Computed values

## clean Mo(110) vs. amorphous SiO2 with 4.1 OH/nm², initial uptake of Mo(CO)6 after the inhibitor hexafluoroacetylacetone (enol) (100 Pa; a layer with a one-molecule gap in each cell wherever it stays), p_precursor = 10 Pa
transition-state theory on r2SCAN+rVV10 (no better than guessing on published processes) results
remark: this method missed its lab check on sticking probabilities; first steps on ideal surfaces, not a film's selectivity; one patch of a glass that a learned potential made; the slab has a lower form; this approach missed its lab check on selectivity; uptake on Mo(110) is rough
log10 uptake rate on Mo(110) minus log10 uptake rate on SiO2 at 150 °C: 9.9
log10 uptake rate on Mo(110) minus log10 uptake rate on SiO2 at 250 °C: 8.8
log10 uptake rate on Mo(110) minus log10 uptake rate on SiO2 at 350 °C: 7.7